According to DFT-PBEsol, Al7GaSb8 in P3m1 has a hole mass (harmonic mean over directions) of 0.175 m_e, a shear modulus (Hill average) of 28.57 GPa, a Young's modulus (Hill average) of 72.76 GPa, an elastic constant C11 of 95.87 GPa and an elastic constant C12 of 36.67 GPa.
According to PET-OMat-S+D3(BJ) (machine-learned potential), Ga8As7Sb in P-4m2 has a volume of 23.6 Å³/atom.